At the DFT (PBEsol) level, Ge3Si4C7 (space group R3m, No. 160) shows a volume of 11.0 Å³/atom.

According to HSEsol, TaNi2Si2 (space group I4/mmm, No. 139) (remark: without LO-TO splitting) has a top optical phonon of 575 cm-1.

At the HSE06 hybrid DFT level, FrAgF5 (space group C2/m, No. 12) (biaxially strained by +2% in the (010) plane) shows a volume of 20.3 Å³/atom.

According to MACE-MPA-0 (machine-learned potential), VCu5 (space group Cmmm, No. 65) (remark: not the ground state; without LO-TO splitting) has a top optical phonon of 223 cm-1.

According to r2SCAN meta-GGA, ordered BiTe0.5S0.5 (space group R3m, No. 160) has a density of states within about 0.2 eV of the Fermi level of 0.457 states/eV per atom and a mean Fermi velocity of 6.781 10⁵ m/s.

According to SevenNet-0 (machine-learned potential), Cd3Al2Se6 (space group R3, No. 146) has a bulk modulus of 23 GPa.

According to r2SCAN meta-GGA, Ti3TaIr2 (space group Cmmm, No. 65) has a density of states within about 0.2 eV of the Fermi level of 0.511 states/eV per atom, a Drude plasma energy (mean over directions) of 3.963 eV and a resistivity times mean free path, ρλ (mean over directions) of 14.76 10⁻¹⁶ Ω m².

At the rVV10 level, HfSn2SSe5 (space group P3m1) shows a mean electron mass of 0.42 m_e.

At the DFT (PBEsol) level, FeAg2Cu (space group P4/mmm) (remark: without LO-TO splitting) shows a top optical phonon of 226 cm-1.

At the HSE06 hybrid DFT level, W2Mo2Si7Ge (space group I4mm, No. 107) (under 4.5 GPa pressure) shows a calculated band gap of 0.00 eV.

At the r2SCAN meta-GGA level, AlB2N3 (space group Cmc21) (+3% biaxial strain in the (001) plane) shows a volume of 7.5 Å³/atom.

At the BEEF-vdW level, Ag2HgSnS2Se2 (space group Fmm2) shows a bulk modulus of 40 GPa.

According to r2SCAN+rVV10, bcc potassium (biaxially strained by +1% in the (001) plane) has a density of states within about 0.2 eV of the Fermi level of 0.702 states/eV per atom, a mean Fermi velocity of 8.910 10⁵ m/s, an energy relative to the unstrained cell of 0.172 meV/atom and a mean in-plane stress, positive in tension of 0.037 GPa.

At the r2SCAN meta-GGA level, A15 V3Pt (space group Pm-3n, No. 223) (+1.5% strain along [110], no Poisson relaxation) shows a mean distance to the nearest neighbour of 2.470 Å, a shortest distance from V to its first shell of neighbours of 2.392 Å and a longest distance from V to its first shell of neighbours of 2.967 Å.

According to HSE06 hybrid DFT, CaCu2GeS4 (space group I222, No. 23) has a calculated smallest direct gap of 2.569 eV, a shear modulus (Hill average) of 17.69 GPa, a Young's modulus (Hill average) of 48.28 GPa, a Poisson's ratio (Hill average) of 0.365, a longitudinal speed of sound in a polycrystal of 4.758 km/s and a transverse speed of sound in a polycrystal of 2.195 km/s.

At the r2SCAN meta-GGA level, YSc2S3 (space group P-3m1, No. 164) shows a lowest optical phonon at the zone centre (negative if imaginary) of 131.5 cm⁻¹.